Formula, Symmetry, Case, Method, Remark, Result
MgHg4Te5, No. 8, "aluminum substitutional on mercury (site 3 of 4), sublattice concentration 1/12", PET-OMat-S (machine-learned potential), -, substitution energy -0.50 eV
Ni3Sb, No. 139, "(100) slab, 9.2-Å-thick slab", DFT (PBEsol), -, work function 4.74 eV
Ru2Si, No. 62, -, DFT (r2SCAN), -, density of states within about 0.4 eV of the Fermi level 0.742 states/eV per atom
InSb2O4Br, No. 123, "neutral antisite antimony on the indium sublattice, 32-site supercell, all Δμ = 0 relative to the elemental phases", hybrid DFT (HSE06), doubtful: it includes the strain energy of another functional's geometry, formation energy 2.13 eV